DFT results

HSE gives trigonal O6Pd2Ti (space group P-31m, #162) (on the lattice of ZrPd2O6) a calculated lowest direct band-gap energy E_dir of 2.120 eV.